First-principles data

## Cs₂UO₄ (I4/mmm, tetragonal)
HSE06 results
calculated band gap: 3.65 eV

## PbMg₁₂Zn₁₁Se₂₄ (Pm, monoclinic)
HSEsol results
calculated band gap: 1.85 eV

## Na₂TeO₄ (Pbcn, orthorhombic)
DD-r²SCANH with spin-orbit coupling results
calculated band gap: 5.89 eV

## Li₂Pd₅Si (Pbam, orthorhombic)
r2SCAN results
calculated band gap: 0.00 eV

## MoCrB₂ (Amm2, orthorhombic), treated as non-magnetic
r2SCAN results
calculated band gap: 0.00 eV

## LiAg₇Au₈F₃₂ (C2, monoclinic), treated as non-magnetic
PBE0 results
calculated band gap: 4.19 eV

## LiCN (Pnma, orthorhombic)
r2SCAN results
calculated band gap: 6.13 eV

## SrNiTeO₆ (P312, trigonal)
HSE06 results
calculated band gap: 3.25 eV

## Ba₄PtO₆ (R3̄c, rhombohedral)
DD-r²SCANH with spin-orbit coupling results
calculated band gap: 4.13 eV

## Ca₂SiSe₄ (Pnma, orthorhombic)
HSE06 results
calculated band gap: 3.46 eV

## Na₄SiO₄ (P1̄, triclinic)
HSE06 results
calculated band gap: 5.09 eV

## Ga₄SnBi₂Te (I4̄2m, tetragonal)
HSE06+D3 results
calculated band gap: 0.00 eV